First-principles data

## monoclinic ZrO2(010) sandwiched between TiN(001) electrodes, Zr atom (bonded to 6 O at 2.05 to 2.21 Å; 3.5 Å into the monoclinic ZrO2(010) from the electrode's outer plane) in a stack
r2SCAN meta-GGA results
remark: one small model of the interface; the stack has a lower, rebuilt form; the stack's own moments are left out
zirconium net charge from Bader partitioning of the ground-state density: 2.63 e
number of electrons gained by the core-ionized atom in bands within ~1 eV of E_F: 0.85

## Zr–O bond-breaking reaction of the ZrO2 model cluster Zr(OH)3-OZr(OH)3 with HO2⁻ (O–O bond retained) in water, 3 further explicit waters, etchant at 1 mol/L, a path on which the metal first binds the new group
PBE0-D3(BJ)/SMD//B3LYP-D4 results
remark: this method missed its lab check; the metal has fewer neighbors than in many solids, so may react far more easily than its film; the metal may hold too few waters; ωB97M-V's barriers on metals are below measured ones; forms with a further bridge, which can be much lower, were left out
ΔG‡ at 25 °C (maximum rise in G from the reactants or any prior minimum): 43.3 kJ mol⁻¹
common logarithm of the transition-state theory (TST) rate per bond per second in 1 molar etchant at 25 °C: 5.2